First-principles data

WN (tungsten mononitride) (space group P63mc, hexagonal) was studied in OFR2, where its average DOS within approximately ±0.4 eV of the Fermi level equals 0.388 states/eV per atom.
Within PET-OMat-S (machine-learned potential), GaCdNi (space group Amm2, orthorhombic) is found to have a lowest Γ-point phonon frequency excluding acoustic modes (imaginary reported as negative) of 53.01 1/cm.
YCd2PO6 (space group R-3, rhombohedral) was studied in vdW-DF-cx, where its formation enthalpy equals -2.27 eV/atom.
zinc blende ZnS (-1% biaxial strain in the (111) plane) was studied in GLLB-SC, where its calculated minimum direct energy gap equals 3.679 eV. As measured, unstrained ZnS (β, F-43m) has a band gap of 3.6 eV (0 K).
Tl2CaI4 (space group C2/m, monoclinic) was studied in GGA-PBEsol (remark: without LO-TO splitting), where its maximum zone-center phonon frequency (no LO-TO splitting) equals 179 1/cm.
Al4NAs3 (space group Amm2, orthorhombic) was studied in WC, where its average DOS within approximately ±0.2 eV of the Fermi level equals 0.129 states/eV per atom.
Within GGA-PBEsol, PdNi2Sn4 (space group R-3m) (at 16 GPa) (remark: without LO-TO splitting) is found to have a maximum zone-center phonon frequency (no LO-TO splitting) of 274 1/cm.
Ni3FePdCr (space group R3m, rhombohedral) was studied in GGA-PBEsol (remark: not the ground state), where its net magnetization equals 1.17 μB per atom.
Within HSE, InIrO4 (space group P21/c, monoclinic) (remark: doubtful) is found to have a calculated VBM–CBM gap of 0.48 eV.
SnKBrI2 (space group P21/m, monoclinic) was studied in optB88-vdW, where its formation enthalpy equals -1.47 eV/atom.
ZnCuNiLa (space group R3m, rhombohedral) (on the lattice of YNiCuZn) was studied in HSE, where its average DOS within approximately ±0.2 eV of the Fermi level equals 0.484 states/eV per atom and its ⟨vF⟩ equals 5.330 10⁵ m/s.
Bi2Ru2ZrHf (space group P-4m2, tetragonal) (on the lattice of HfZrRu2Sb2) was studied in HSE, where its lowest Γ-point phonon frequency excluding acoustic modes (imaginary reported as negative) equals 76.50 1/cm.